DFT results

AuO$_{88}$Sr$_7$Ta$_{32}$ (C2) / r2SCAN meta-GGA (remark: the magnetic order is undecided) / maximum local magnetic moment: 0.40 Bohr magnetons / spontaneous magnetization: 0.01 T
Cd$_{15}$Ge$_8$P$_{32}$Si$_8$Sn (P$\bar{4}$) / r2SCANh / formation enthalpy: -0.21 eV per atom
Mg$_4$O$_7$Zn$_3$ (I4/mmm) / r2SCAN meta-GGA / calculated bandgap: 2.69 eV
Al$_2$N$_4$SiZn (I$\bar{4}$2m) / HSE06 hybrid DFT / mean atomic volume: 10.3 Å^3/atom
Hf$_6$MnOs$_5$ (Immm) / r2SCAN meta-GGA / compression modulus: 225 GPa
CuGe$_3$Pt$_5$ (I$\bar{4}$m2) / r2SCAN meta-GGA / ρ: 14.13 g/cm^3 / formation energy ΔE$_{cp}$ relative to the most competing phases: 69 meV/atom / cohesive energy E$_c$: 5.20 eV per atom / electronic density of states at the Fermi level N(E$_F$): 0.31 per eV per atom
Cu15O16 (C2/m) / r2SCAN meta-GGA / shear modulus of elasticity: 29 GPa / Young modulus: 82 GPa
LiNi$_2$Pr$_2$ (P4/mbm) / r2SCAN meta-GGA / formation enthalpy: -0.14 eV per atom
Cs$_3$O$_{16}$Ti$_8$ (C2/m) / r2SCAN meta-GGA / shear modulus of elasticity: 29 GPa / Young modulus: 78 GPa
Cu$_2$Te$_2$Tl (I4/mmm) / r2SCAN+rVV10 / compression modulus: 40 GPa
LiHg2AlO4 (Pma2) / HSE06 hybrid DFT / calculated bandgap: 3.12 eV
(010) La$_2$Lu$_3$MoSb$_2$Y surface (Amm2) / r2SCAN meta-GGA / work function Φ: 2.78 eV
B$_3$Li$_2$Si (R$\bar{3}$m) / r2SCAN meta-GGA / compression modulus: 65 GPa
Bi$_4$Cu$_3$La$_3$ (I$\bar{4}$3d) / the study of doping limits (r2SCAN, against HSE06's band edges) / p-type dopability limit above the valence band edge: -0.43 eV / n-type Fermi-level limit below E$_C$: 0.22 eV
In$_2$Rh (Cmcm) / r2SCAN meta-GGA / calculated bandgap: 0.00 eV
CuInPb$_2$ (I4/mcm) / r2SCAN meta-GGA / magnetic moment: 0.00 μB per atom